First-principles data

DFT (PBE) predicts that a (110)-oriented RhPt surface (space group P4/mmm) (7.7 Å slab) (remark: doubtful: it includes the strain energy of another functional's geometry) has a surface energy γ of 2.14 J/m^2.
DFT (PBEsol) predicts that a (100)-oriented BaTe$_{3}$ surface (space group P$\bar{4}$2$_{1}$m) (15.8 Å slab) has a surface energy γ of 0.29 J/m^2.
DFT (PBE) gives a (010)-oriented Ti$_{2}$PtNiSi$_{2}$ surface (space group Pmc2$_{1}$) (7.2 Å slab) a surface energy γ of 2.35 J/m^2.
DFT (PBE) gives a (11$\bar{2}$0)-oriented Li$_{2}$TaNbO$_{6}$ surface (space group R$\bar{3}$) (5.2 Å slab) (remark: doubtful: it includes the strain energy of another functional's geometry) a surface energy γ of 0.78 J/m^2.
revTPSS gives a (10$\bar{1}$0)-oriented wurtzite AlN surface (space group P6$_{3}$mc) (10.8 Å slab) (remark: doubtful: it includes the strain energy of another functional's geometry) a surface energy γ of 2.33 J/m^2.
revPBE gives the (001) surface of GeSiO4 (space group P-421m) (5.6 Å film) (remark: doubtful: it includes the strain energy of another functional's geometry) a surface energy γ of 0.50 J/m^2.
revTPSS gives a (111)-oriented cuprite-type Ag$_{2}$O surface (11.1 Å slab) (remark: doubtful: it includes the strain energy of another functional's geometry) a surface energy γ of 0.54 J/m^2.
DFT (PBE) gives a (100)-oriented Ge$_{4}$S$_{3}$Se$_{5}$ surface (space group C2) (5.1 Å slab) a surface energy γ of 0.12 J/m^2.